First-principles data

Formula & Case & Method & Remark & Lower limit of log10 of the uptake-rate ratio Ru(0001)/SiO$_{2}$ at 250 °C & Lower limit of log10 of the uptake-rate ratio Ru(0001)/SiO$_{2}$ at 350 °C & Upper bound for the uptake rate on Ru(0001) relative to that on SiO$_{2}$, as log10, at 250 °C & Upper bound for the uptake rate on Ru(0001) relative to that on SiO$_{2}$, as log10, at 350 °C \\
\hline
clean Ru(0001) vs. amorphous SiO$_{2}$ with 4.1 OH/nm² & initial uptake of bis(ethylcyclopentadienyl)ruthenium after the inhibitor 2,2,6,6-tetramethyl-3,5-heptanedione (enol) (100 Pa; a layer with a one-molecule gap in each cell wherever it stays), precursor pressure at the surface 10 Pa & transition-state theory on optB88-vdW//r2SCAN+rVV10 (no better than guessing on published processes) & r2SCAN+rVV10 missed its lab check on sticking probabilities; first steps on ideal surfaces, not a film's selectivity; one patch of a glass that a learned potential made; the limits are for a further step that takes 1 s or no time; the slab has a lower form; this approach missed its lab check on selectivity; uptake on Ru(0001) is rough; uptake on SiO2 may be too low & 6.4 & 5.7 & 10.6 & 11.3 \\